Simulation summary

beta-Ga2O3 (C2/m), Co on Ga's site, charge 0, on the Ga site with 6 O at 1.94 to 2.07 Å, atom: Ga with 4 O at 1.84 to 1.88 Å, 3.4 Å from the defect by HSE06 ΔSCF on r2SCAN geometries (remark: such values missed their lab check, which had only other elements; the ground state's spin is unsure) -> gallium 2p core-electron binding energy minus its value at the same site in the defect-free lattice 0.02 eV, Ga 2p core-level shift with respect to the site-averaged pristine bulk value 0.07 eV